reaction AlH(N(CH3)3)* → Al(N(CH3)3)* + H* on Al/Cu-terminated η2-CuAl(001) (axes b < c < a) by r2SCAN+rVV10//rev-vdW-DF2 (remark: the same calculation in rev-vdW-DF2 missed its lab check) => activation barrier from the adsorbed reactant 0.78 eV
reaction Hf(cyclo[CCHCHCHCH])Cp(NH)Cl* → HfCp(NH)Cl* + cyclo[CCHCHCHCH]* on Hf/N-terminated HfN(100) by rev-vdW-DF2 (remark: this method missed its lab check; DFT didn't follow the whole path) => activation barrier from the adsorbed reactant 0.92 eV
reaction Al(iPr-amd)I* → AlI* + iPr-amd* on Al-terminated NiAl(100), iPr-amd: N,N'-diisopropylacetamidinate by rev-vdW-DF2 (remark: this method missed its lab check; DFT didn't follow the whole path) => activation barrier from the adsorbed reactant 0.93 eV
reaction H2O2* → 2 OH* on Rh(111) precovered with 1.9 (MeCp) per nm², in-plane cell area 1.57 nm² by optB88-vdW//rev-vdW-DF2 (remark: the same calculation in rev-vdW-DF2 missed its lab check on clean surfaces' barriers) => activation barrier from the adsorbed reactant 0.02 eV, reverse activation barrier from the separately adsorbed products 2.81 eV
decomposition of surface-bound CHCCCHCO to surface-bound CHCCCHC and oxygen adatom on Ir(100) by rev-vdW-DF2 (remark: this method missed its lab check) => activation barrier from the adsorbed reactant 0.95 eV
the reaction CH3OH* → CH2OH* + H* on Ru(0001) precovered with 2.0 CH2CHCHCH2 per nm², 1.02 nm² cell by r2SCAN+rVV10//rev-vdW-DF2 (remark: the same calculation in rev-vdW-DF2 missed its lab check on clean surfaces' barriers) => activation barrier from the adsorbed reactant 0.73 eV, reverse activation barrier from the separately adsorbed products 1.00 eV
SiHCl$_{3}$* → SiHCl$_{2}$* + Cl*, Ni/Si-terminated NiSi(111), 1.9 Me-amd nm⁻² precoverage, 1.54 nm² cell, Me-amd: N,N'-dimethylacetamidinate by rev-vdW-DF2 (remark: this method missed its lab check on clean surfaces' barriers; the layer rearranges into a higher form than its reference, and a lower one may exist; the search may have missed a lower arrangement of the layer; the path may rise further; only an estimate, as no saddle converged) => activation barrier from the adsorbed reactant 0.74 eV, reverse activation barrier from the separately adsorbed products 1.91 eV, energy of the transition state relative to the gas-phase reactant 0.13 eV
Si$_{3}$H$_{8}$* splitting into SiH$_{3}$SiH$_{2}$* and SiH$_{3}$* on the (111) facet of C54-TiSi$_{2}$, Si-terminated, with 1.7 C$_{6}$H$_{6}$ per nm² preadsorbed, in-plane cell area 1.82 nm² by optB88-vdW//rev-vdW-DF2 (remark: the same calculation in rev-vdW-DF2 missed its lab check on clean surfaces' barriers; a pose with a barely broken bond is lower; an adsorbed state may be short-lived; it may split as it lands) => activation barrier from the adsorbed reactant 0.94 eV
the reaction Al(N(CH3)2)2(Cp)* → Al(N(CH3)2)(Cp)* + N(CH3)2* on Al/Ru-terminated RuAl(110) by optB88-vdW//rev-vdW-DF2 (remark: the same calculation in rev-vdW-DF2 missed its lab check; an adsorbate's ring lies on the surface, and has nearly left its metal) => activation barrier from the adsorbed reactant 1.24 eV
Si$_{2}$H$_{6}$(ads) → 2 SiH$_{3}$(ads) on NiSi$_{2}$(111) (Si-terminated) with a preadsorbed Ni coverage of 15.6 nm⁻², in-plane cell area 1.15 nm² by RPBE//rev-vdW-DF2 (remark: the surface itself rearranges; an adsorbate has partly split) => activation barrier from the adsorbed reactant 0.45 eV
MoO$_{2}$Cl$_{2}$(a) → MoO$_{2}$Cl(a) + Cl(a) on the Mo(321) surface with a preadsorbed chlorine density of 7.2 atoms/nm², in-plane cell area 1.11 nm² by optB88-vdW//rev-vdW-DF2 (remark: the same calculation in rev-vdW-DF2 missed its lab check on clean surfaces' barriers; the layer rearranges into a higher form than its reference, and a lower one may exist; the saddle is mainly another motion than the bond's breaking) => activation barrier from the adsorbed reactant 0.46 eV, energy of the transition state relative to the gas-phase reactant -2.70 eV
reaction Cu(CF3C(O)CC(CF3)O)(cod)* → Cu(cod)* + CF3C(O)CC(CF3)O* on Al-terminated θ-CuAl2(001), cod: 1,5-cyclooctadiene by r2SCAN+rVV10//rev-vdW-DF2 (remark: the same calculation in rev-vdW-DF2 missed its lab check) => activation barrier from the adsorbed reactant 0.23 eV
reaction SiCl4* → SiCl3* + Cl* on Si-terminated PtSi(011) (axes b < a < c) precovered with 5.1 Cl per nm², in-plane cell area 1.58 nm² by optB88-vdW//rev-vdW-DF2 (remark: the same calculation in rev-vdW-DF2 missed its lab check on clean surfaces' barriers; the barrier may be too high, as the path starts above the reactants' lowest state; the layer rearranges into a higher form than its reference, and a lower one may exist) => activation barrier from the adsorbed reactant 1.84 eV, energy of the transition state relative to the gas-phase reactant 1.46 eV, energy of the transition state less that on the clean surface, both relative to the gas 1.42 eV
the reaction SiH2I2* → SiHI2* + H* on Co/Si-terminated CoSi(100) precovered with 1.9 (Cp) per nm², 1.56 nm² cell by rev-vdW-DF2 (remark: this method missed its lab check on clean surfaces' barriers; it may split as it lands) => activation barrier from the adsorbed reactant 0.40 eV
the reaction SiH2Cl2* → SiH2Cl* + Cl* on Ni-terminated δ-Ni2Si(100) (axes b < a < c) precovered with 2.9 PF3 per nm², 1.05 nm² cell by optB88-vdW//rev-vdW-DF2 (remark: the same calculation in rev-vdW-DF2 missed its lab check on clean surfaces' barriers; the layer rearranges into a higher form than its reference, and a lower one may exist; it may split as it lands; the barrier may be too low, as DFT didn't follow the whole path) => activation barrier from the adsorbed reactant 0.59 eV
reaction SiOC(CH3)(CHC(CH3)(O))* → acac* + Si* on Co/Si-terminated CoSi2(110), acac: acetylacetonate by RPBE//rev-vdW-DF2 => activation barrier from the adsorbed reactant 0.80 eV
the reaction Zr(N(CH3)2)3(Cp)* → Zr(cyclo[CCHCHCHCH])(N(CH3)2)3* + H* on Si-terminated ZrSi2(021) (axes c < a < b) by r2SCAN+rVV10//rev-vdW-DF2 (remark: the same calculation in rev-vdW-DF2 missed its lab check) => activation barrier from the adsorbed reactant 0.52 eV, energy of the transition state relative to the gas-phase reactant -0.99 eV
the reaction Zr(MeCp)* → Zr(cyclo[C(CH2)CHCHCHCH])* + H* on Al-terminated D023-ZrAl3(110) by r2SCAN+rVV10//rev-vdW-DF2 (remark: the same calculation in rev-vdW-DF2 missed its lab check; the barrier may be too low, as DFT didn't follow the whole path) => activation barrier from the adsorbed reactant 1.00 eV
reaction SiH$_{2}$I$_{2}$* → SiHI$_{2}$* + H* on Si-terminated tetragonal MoSi$_{2}$(112) precovered with 1.8 C$_{6}$H$_{6}$ per nm², in-plane cell area 1.65 nm² by optB88-vdW//rev-vdW-DF2 (remark: the same calculation in rev-vdW-DF2 missed its lab check on clean surfaces' barriers) => activation barrier from the adsorbed reactant 0.37 eV, energy of the transition state relative to the gas-phase reactant -0.48 eV
reaction Al(dmap)Cl2* → Al(dmap)Cl* + Cl* on Al-terminated Ni2Al3(10-11), dmap: 1-dimethylamino-2-propoxide by r2SCAN+rVV10//rev-vdW-DF2 (remark: the same calculation in rev-vdW-DF2 missed its lab check) => activation barrier from the adsorbed reactant 0.07 eV, energy of the transition state relative to the gas-phase reactant -2.12 eV